Compound & Case & Theory & Remark & Result \\
\hline
aminated monoclinic HfO$_2$(001) with 3.8 × 10¹⁴ cm⁻² bridging NH$_2$ and 3.8 × 10¹⁴ cm⁻² bridging OH & C atom (bonded to 3 H and C; C-C 1.48 Å) of intact adsorbed acetylacetone (enol), surface concentration Γ = 0.95 nm⁻² & PBEsol ΔSCF on r2SCAN+rVV10 geometries & not checked against measurements; the surface is metastable, as it has a lower form; at best metastable, as a reacted form is lower & E$_B$(C 1s) − E$_B$(C 1s of C bonded to 3 H and C in gaseous Hacac, 1.49 Å from its heavy neighbor) -0.27 eV \\
clean Pt(111) surface & C atom (in C6H18N3Ti; bonded to 3 H and N; one of 6 alike) of the adsorbed product of the step Ti(NMe2)4 → Ti(NMe2)3* + NMe2*, surface concentration Γ = 0.94 nm⁻² & r2SCAN ΔSCF on r2SCAN+rVV10 geometries & not checked against measurements; the program warned about the relaxation's electronic state; the product may have lower forms & core-level C 1s binding-energy shift (relative to C bonded to 3 H and N in gaseous Ti(NMe2)4, a mean over 8 such atoms, after adding the adsorbate-free surface's work function) 0.20 eV; initial-state part of the C 1s shift (relative to C bonded to 3 H and N in gaseous Ti(NMe2)4, a mean over 8 such atoms, after adding the adsorbate-free surface's work function) 2.34 eV; final-state (screening) part of the C 1s shift (relative to C bonded to 3 H and N in gaseous Ti(NMe2)4, a mean over 8 such atoms, after adding the adsorbate-free surface's work function) -2.14 eV \\
β-Si$_3$N$_4$ (0001) with surface densities of 6.0 nm⁻² for NH$_2$ and 6.0 nm⁻² for NH & C atom (in a molecule with no bond to the surface; bonded to 3 H and C; one of 4 alike) of intact adsorbed SiH2(NEt2)2, surface concentration Γ = 0.67 nm⁻² & PBEsol ΔSCF on r2SCAN+rVV10 geometries & not checked against measurements & C 1s XPS binding-energy shift relative to C bonded to 3 H and C in gaseous bis(diethylamino)silane (BDEAS) -0.99 eV \\
SiO$_2$(101) (α-cristobalite, OSiMe3: 2.4 nm⁻², OH: 2.4 nm⁻²) & C atom (in a molecule with no bond to the surface; bonded to 2 H, C and Zn; one of 2 alike) of intact adsorbed ZnEt2, surface concentration Γ = 0.61 nm⁻² & HSE06 ΔSCF on r2SCAN+rVV10 geometries & not checked against measurements; one of several forms of this termination & CLS of C 1s relative to C bonded to 2 H, C and Zn in diethylzinc vapour -1.26 eV \\
bare Mo(110) & C atom (bonded to H and 2 C, and to Mo of the surface; C-C 1.43 to 1.45 Å, C-surface Mo 2.53 Å; one of 3 alike) of intact adsorbed benzaldehyde, coverage 0.89 per nm² & RPBE ΔSCF on r2SCAN+rVV10 geometries & not checked against measurements & core-level C 1s binding-energy shift (relative to C bonded to H and 2 C in gaseous benzaldehyde, a mean over 3 such atoms, after adding the adsorbate-free surface's work function) -1.56 eV \\
clean Cu(111) surface & C atom (bonded to N and 3 C; one of 2 alike) of intact adsorbed W(NtBu)2(NMe2)2, surface concentration Γ = 0.67 nm⁻² & PBEsol ΔSCF on r2SCAN+rVV10 geometries & not checked against measurements & core-level C 1s binding-energy shift (relative to C bonded to N and 3 C in gaseous W(NtBu)2(NMe2)2, after adding the adsorbate-free surface's work function) 0.09 eV \\
clean TiN(100) & C atom (bonded to 3 H and N; one of 8 alike) of intact adsorbed Sn(NMe2)4, surface concentration Γ = 0.86 nm⁻² & RPBE ΔSCF on r2SCAN+rVV10 geometries & not checked against measurements; at best metastable, as a reacted form is lower; the hole is probably overscreened in this small cell & vacuum-referenced C 1s binding-energy shift (using the adsorbate-free surface work function) relative to C bonded to 3 H and N in gaseous Sn(NMe2)4 -1.63 eV \\
hydroxylated wurtzite ZnO(10$\bar{1}$0) slab with surface densities of 3.0 terminal OH, 3.0 bridging OH and 3.0 H$_2$O per nm² & C atom (in C4H10AlO; bonded to 3 H and C; one of 2 alike) of the adsorbed product of the step O-H* + AlMe2(OiPr) → O-AlMe(OiPr)* + CH4, surface concentration Γ = 0.75 nm⁻² & r2SCAN ΔSCF on r2SCAN+rVV10 geometries & not checked against measurements; the product may have lower forms & C 1s ΔBE relative to C bound to 3 H and C in gas-phase DMAI -0.96 eV; initial-state part of the C 1s shift (relative to C bonded to 3 H and C in gaseous AlMe2(OiPr)) 0.12 eV; final-state part of the C 1s core-level shift relative to C bonded to 3 H and C in gas-phase AlMe2(OiPr) -1.08 eV \\
symmetrically dimerized bare diamond(100)(2×1) surface & C atom (in C2H3O2; bonded to 3 H and C) of reacted acetic acid (split into C2H3O2 (on C) and H (on C)), surface concentration Γ = 0.99 nm⁻² & PBEsol ΔSCF on r2SCAN+rVV10 geometries & not checked against measurements; other products may be lower & C 1s binding energy minus that of C bonded to 3 H and C in gaseous AcOH -1.23 eV \\
non-crystalline Al$_2$O$_3$ carrying 7.2 fluorine atoms per nm² of surface & C atom (bonded to 3 H and C; one of 2 alike) of intact adsorbed iPrOH, surface concentration Γ = 0.90 nm⁻² & r2SCAN ΔSCF on r2SCAN+rVV10 geometries & not checked against measurements; one small patch, and a learned potential made the glass; the surface is metastable, as it has a lower form & C 1s CLS referenced to C bonded to 3 H and C in the free iPrOH molecule, mean of 2 such atoms 0.87 eV; initial-state part of the C 1s shift (relative to C bonded to 3 H and C in gaseous iPrOH, a mean over 2 such atoms) 1.67 eV; final-state (screening) part of the C 1s shift (relative to C bonded to 3 H and C in gaseous iPrOH, a mean over 2 such atoms) -0.80 eV \\
clean Co(0001) surface & C atom (bonded to 3 H and N; one of 2 alike) of intact adsorbed HNMe2, surface concentration Γ = 1.19 nm⁻² & PBEsol ΔSCF on r2SCAN+rVV10 geometries & not checked against measurements & core-level C 1s binding-energy shift (relative to C bonded to 3 H and N in gaseous HNMe2, after adding the adsorbate-free surface's work function) -0.71 eV \\
uncovered (100) face of Si$_{0.5}$Ge$_{0.5}$, reconstructed into asymmetric dimers with primitive (2×2) periodicity & C atom (in CH3; bonded to 3 H, and to Si of the surface) of reacted AlMe2(OiPr) (split into C4H10AlO (on Ge and Si) and CH3 (on Si)), surface concentration Γ = 0.82 nm⁻² & PBEsol ΔSCF on r2SCAN+rVV10 geometries & not checked against measurements; one random arrangement of the alloy; other products may be lower & C 1s binding energy shift relative to C bonded to 3 H and Al in gas-phase AlMe2(OiPr) -0.75 eV \\
SiO$_2$/4H-SiC(1$\bar{1}$00) stack & C atom (bonded to 4 Si at 1.86 to 1.90 Å; 2.3 Å from the defect's centre; 3.7 Å into the 4H-SiC from the interface) at interstitial H (charge -1; 5.5 Å into the 4H-SiC from the interface) in a stack & PBEsol ΔSCF on HSE06 geometries & atoms' shifts narrowly missed their lab check; one small model of the interface & C 1s BE shift vs. the same atom without the defect -0.68 eV; initial-state term of ΔE$_B$(C 1s) relative to the same atom in the defect-free model -0.67 eV; C 1s chemical shift due to final-state effects, relative to the same atom in the defect-free system -0.01 eV \\
hydroxylated (001) surface of monoclinic ZrO$_2$ with 7.5 bridging OH groups per nm² & C atom (in C3H9Si; bonded to 3 H and Si; one of 3 alike) of reacted SiMe3Cl (split into C3H9Si (on O) and Cl (on Zr)), surface concentration Γ = 0.93 nm⁻² & PBEsol ΔSCF on r2SCAN+rVV10 geometries & not checked against measurements; other products may be lower & C 1s XPS chemical shift vs. C bonded to 3 H and one Si in gas-phase TMCS -1.42 eV \\
bare (100)-oriented germanium surface with asymmetric dimers in a primitive (2×2) pattern & C atom (bonded to 2 H and 2 C; one of 2 alike) of intact adsorbed BuSH, surface concentration Γ = 0.78 nm⁻² & r2SCAN ΔSCF on r2SCAN+rVV10 geometries & not checked against measurements & core-level C 1s binding-energy shift (relative to C bonded to 2 H and 2 C in gaseous BuSH, the lower in binding energy of 2 such) -0.68 eV; initial-state part of the C 1s shift (relative to C bonded to 2 H and 2 C in gaseous BuSH, the lower in binding energy of 2 such) 0.79 eV; final-state (screening) part of the C 1s shift (relative to C bonded to 2 H and 2 C in gaseous BuSH, the lower in binding energy of 2 such) -1.47 eV \\
clean Cu$_2$O(111) & C atom (in C4H10Ga; bonded to 2 H, C and Ga; one of 2 alike) of reacted GaEt3 (split into C4H10Ga (on O) and C2H5CuO (with CuO from the slab, with no bond to the surface)), surface concentration Γ = 0.81 nm⁻² & r2SCAN ΔSCF on r2SCAN+rVV10 geometries & not checked against measurements; another termination may be more stable; the surface is metastable, as it has a lower form; includes a rearrangement of the slab; other products may be lower & C 1s binding energy shift referenced to C bonded to 2 H, C and Ga in gaseous triethylgallium -0.67 eV; initial-state contribution to the C 1s core-level shift relative to C bonded to 2 H, C and Ga in gas-phase GaEt3 0.75 eV; final-state (screening) part of the C 1s shift (relative to C bonded to 2 H, C and Ga in gaseous GaEt3) -1.42 eV \\
hydroxylated anatase TiO$_2$(001) slab with 4.7 terminally bound OH per nm² of surface & C atom (in C6H18N3Ti; bonded to 3 H and N; one of 6 alike) of the adsorbed product of the step O-H* + Ti(NMe2)4 → O-Ti(NMe2)3* + HNMe2, surface concentration Γ = 0.78 nm⁻² & HSE06 ΔSCF on r2SCAN+rVV10 geometries & not checked against measurements; the real surface's full reconstruction is left out; the product may have lower forms & core-level C 1s binding-energy shift relative to C bonded to 3 H and N in gaseous Ti(NMe2)4, a mean over 8 such atoms -0.19 eV \\
clean silicon (111) surface with its 2×2 adatom–rest-atom reconstruction & C atom (in C2H5S; bonded to 2 H, C and S) of reacted EtSH (split into C2H5S (on Si) and H (on Si)), surface concentration Γ = 0.65 nm⁻² & HSE06 ΔSCF on r2SCAN+rVV10 geometries & not checked against measurements; the real surface's full reconstruction is left out; other products may be lower & C 1s XPS binding-energy shift relative to C bonded to 2 H, C and S in gas-phase C2H5SH -1.67 eV \\
amorphous Ta$_2$O$_5$ surface with OH at an areal density of 4.7 nm⁻² & C atom (in C6H16HfN2; bonded to 2 H, N and C; one of 2 alike) of the adsorbed product of the step O-H* + O-Hf(NEtMe)3* → (O)2Hf(NEtMe)2* + HNEtMe (earlier: Hf(NEtMe)4 binds at O-H and loses NEtMe as HNEtMe), surface concentration Γ = 0.79 nm⁻² & PBEsol ΔSCF on r2SCAN+rVV10 geometries & not checked against measurements; one small patch, and a learned potential made the glass; the surface is metastable, as it has a lower form; the product may have lower forms & E$_B$(C 1s) − E$_B$(C 1s of C bonded to 2 H, N and C in gas-phase Hf(NEtMe)4) -0.47 eV \\
clean Ru(0001) surface & C atom (bonded to 3 C and Hf) of intact adsorbed Hf(MeCp)2Me(OMe), surface concentration Γ = 0.63 nm⁻² & RPBE ΔSCF on r2SCAN+rVV10 geometries & not checked against measurements; partly dissociated, with a bond stretched by over 18%; at best metastable, as a reacted form is lower & core-level C 1s binding-energy shift (relative to C bonded to 3 C and Hf in gaseous Hf(MeCp)2Me(OMe), after adding the adsorbate-free surface's work function) -0.26 eV \\
bare W(110) & C atom (in C2H6Ga; bonded to 3 H and Ga, and to W of the surface) of the adsorbed product of the step GaMe3 → GaMe2* + Me*, coverage 0.88 per nm² & PBEsol ΔSCF on r2SCAN+rVV10 geometries & not checked against measurements; the product may have lower forms & chemical shift ΔE$_b$ of the C 1s core level, vacuum-referenced by adding the adsorbate-free surface's work function, relative to C bound to 3 H and Ga in an isolated Ga(CH3)3 molecule -1.25 eV \\
clean bixbyite Y$_2$O$_3$(111) surface & C atom (in C5HF6O2; bonded to H and 2 C) of reacted hexafluoroacetylacetone (enol) (split into C5HF6O2 (on Y) and H (on O)), surface concentration Γ = 0.52 nm⁻² & PBEsol ΔSCF on r2SCAN+rVV10 geometries & not checked against measurements; other products may be lower; less sure, as electrons probably drifted into a level that the hole pulls down & C 1s XPS chemical shift with respect to gaseous hfacH (C bonded to H and 2 C) -1.51 eV \\
bare Rh(111) & C atom (in C3H9Si; bonded to 3 H and Si; one of 3 alike) of the adsorbed product of the step SiMe3(NMe2) → SiMe3* + NMe2*, coverage 1.01 per nm² & PBEsol ΔSCF on r2SCAN+rVV10 geometries & not checked against measurements; the product may have lower forms & core-level C 1s binding-energy shift (relative to C bonded to 3 H and Si in gaseous SiMe3(NMe2), after adding the adsorbate-free surface's work function) -1.20 eV \\